RPBE//rev-vdW-DF2 gives the SiHCl<sub>3</sub>* → SiCl<sub>3</sub>* + H* step on Si-terminated Mo<sub>3</sub>Si(110) at a PF<sub>3</sub> precoverage of 3.7 nm⁻² (lateral cell area: 1.35 nm²) (remark: the reactant is unbound in this method, so this means little) a reaction barrier measured from the adsorbed reactant of 0.85 eV.
PBEsol (partly with r²SCAN force constants) + T-matrix and Boltzmann transport gives interstitial P in diamond-cubic Ge (Fd-3m) (charge -1, no free-carrier scattering, 1e20 defects/cm³) (remark: the same calculation in r2SCAN missed its lab check on dopants that give free carriers; rough, as its electronic state depends on the k-points; the host's gap nearly or wholly closes in this functional; rough, as an atom is too loosely held to be harmonic; sensitive to a small gap between the defect's levels) a lattice thermal conductivity suppression (1 − κ<sub>L</sub>/κ<sub>L</sub>,0) at 300 K of 56 % and an excess thermal resistivity at 300 K of 25 m K/kW.